DFT results

compound	space group	case	method	work function [eV]
Sn2Si3CGe4	Imm2	(010) surface, 7.9 Å film	r2SCAN	4.9